amorphous In-Zn oxide (In:Zn = 1:1), In atom (bonded to 5 O and 1 H; to 6 O without the defect; 1.98 Å from the defect) at interstitial H (charge -1; as H on metal; nearest metals In at 1.9 Å, In at 2.0 Å, In at 2.6 Å, In at 3.2 Å and In at 3.5 Å)
functional: r2SCAN meta-GGA
remark: not checked against measurements; a learned potential made the glass; usually not the lowest form at this charge; without the cell's charged background, about 0.2 eV higher per unit of positive charge; with the core hole its sign may differ
initial-state In 1s binding-energy shift (relative to its element's mean in the defect-free film): -0.04 eV
initial-state In 1s binding-energy shift (relative to the same atom without the defect): -0.02 eV

amorphous In-Ga-Zn-O (In:Ga:Zn = 2:1:2), In atom (bonded to 5 O and 1 H; to 5 O without the defect; 2.22 Å from the defect) at interstitial H (charge -1; as H on metal; nearest metals In at 1.8 Å, In at 2.2 Å, Ga at 2.7 Å, Zn at 2.8 Å and Ga at 2.9 Å)
functional: r2SCAN meta-GGA
remark: not checked against measurements; a learned potential made the glass; usually not the lowest form at this charge; without the cell's charged background, about 0.2 eV higher per unit of positive charge; with the core hole its sign may differ
initial-state In 1s binding-energy shift (relative to its element's mean in the defect-free film): -0.12 eV
initial-state In 1s binding-energy shift (relative to the same atom without the defect): -0.09 eV